Task: estimate the r2SCAN result for the (1 0 0) face of A15 Mo3Ga (Pm-3n) (half a plane of Mo termination above Mo2Ga).
Answer: surface relaxation Δz of the outer Mo atoms (relative to the slab center, outward positive) -0.19 Å

Task: estimate the r2SCAN result for the (1 1 0) face of TbCu4Ag (F-43m) (half a plane of Cu termination above TbCu2Ag).
Answer: surface relaxation Δz of the outer Cu atoms (relative to the slab center, outward positive) -0.18 Å

Task: estimate the r2SCAN result for the (10-11) face of 3R-AgNiO2 (R-3m) (half a plane of Ni termination above O).
Answer: surface relaxation Δz of the outer Ni atoms (relative to the slab center, outward positive) -0.36 Å

Task: estimate the r2SCAN result for the (10-10) surface of K6CdO4 (P63mc) (ending in K over 2 K).
Answer: surface relaxation Δz of the outer K atoms (relative to the slab center, outward positive) 0.05 Å

Q: What does r2SCAN give for the (0 0 1) face of Sc2GeS4 (Pnma) (Ge termination above S and S)?
A: The surface relaxation Δz of the outer Ge atoms (relative to the slab center, outward positive) is -0.60 Å.

Task: estimate the r2SCAN result for the (10-10) surface of Ca5Bi3O12 (P-62m) (ending in O over O and CaBi).
Answer: surface relaxation Δz of the outer O atoms (relative to the slab center, outward positive) -0.16 Å

Q: What does r2SCAN give for the (100) surface of RbInP2O7 (P21/c) (ending in O over O and PO)?
A: The surface relaxation Δz of the outer O atoms (relative to the slab center, outward positive) is -0.15 Å.

Task: estimate the r2SCAN result for the (001) surface of VO2(B) (C2/m) (ending in O over V).
Answer: surface relaxation Δz of the outer O atoms (relative to the slab center, outward positive) 0.06 Å

Q: What does r2SCAN give for the (0 0 1) face of ordered Mg0.5Zn0.5S (P-4m2) (half a plane of Zn termination above S)?
A: The surface relaxation Δz of the outer Zn atoms (relative to the slab center, outward positive) is -1.07 Å.

Q: What does r2SCAN give for the (10-11) surface of SrAgP (P63/mmc) (ending in half a plane of Sr over Ag)?
A: The surface relaxation Δz of the outer Sr atoms (relative to the slab center, outward positive) is -0.40 Å.

Q: What does r2SCAN give for the (2 0 1) face of YGa6 (P4/nbm) (half a plane of Ga termination above half a plane of Ga and Ga)?
A: The surface relaxation Δz of the outer Ga atoms (relative to the slab center, outward positive) is -0.78 Å.

Task: estimate the r2SCAN result for the (001) surface of MgMo2O7 (P21/c) (ending in O over O and MgO2).
Answer: surface relaxation Δz of the outer O atoms (relative to the slab center, outward positive) -0.25 Å

Task: estimate the r2SCAN result for the (1 0 0) face of NbNiB2 (Pnma) (half a plane of Ni termination above Nb).
Answer: surface relaxation Δz of the outer Ni atoms (relative to the slab center, outward positive) -0.06 Å

Task: estimate the r2SCAN result for the (10-14) face of calcite-type InBO3 (R-3c) (O termination above InBO).
Answer: surface relaxation Δz of the outer O atoms (relative to the slab center, outward positive) -0.01 Å

Q: What does r2SCAN give for the (0 0 1) face of W3CoB3 (Cmcm) (half a plane of Co termination above WB)?
A: The surface relaxation Δz of the outer Co atoms (relative to the slab center, outward positive) is -0.19 Å.

Q: What does r2SCAN give for the (001) surface of BiZr2O2 (I4/mmm) (ending in half a plane of Bi over Zr)?
A: The surface relaxation Δz of the outer Bi atoms (relative to the slab center, outward positive) is 0.16 Å.